DFT results

formula & symmetry & case & method & result \\
\hline
Ag8Se & I4/mmm & - & DFT (r2SCAN) & magnetic moment per atom 0.00 Bohr magnetons per atom \\
InRbH2 & #63 & - & r2SCAN+rVV10 & shear modulus G 9 GPa; E 23 GPa \\
Ag2CdSiSe2S2 & Pc & - & hybrid DFT (HSE06) & computed Eg^dir 2.09 eV; computed Eg^SOC 2.08 eV; mass per unit volume 4.95 g/cm3; energy above the convex hull of competing phases 24 meV/atom \\
brookite TiO2 & - & Zn interstitial & the study of a defect (r2SCAN, against HSE06's band edges, with one trapped carrier's self-interaction removed) & defect formation energy E_f (EF at midgap, most favorable chemical potentials) -1.19 eV; interstitial formation energy at mid-gap (elemental reference) -1.19 eV \\